When LaSc3Ge4Si4 [C222] is calculated with PET-OMAD-S (machine-learned potential), the mean atomic volume is 19.1 A^3/atom.
When the V_Se^{×} defect (site 1 of 5) in Pt3SSe5 [#156] (36 atoms per supercell) is calculated with PBE+D3(BJ), the average DOS within approximately ±0.4 eV of the Fermi level is 0.275 states/eV per atom.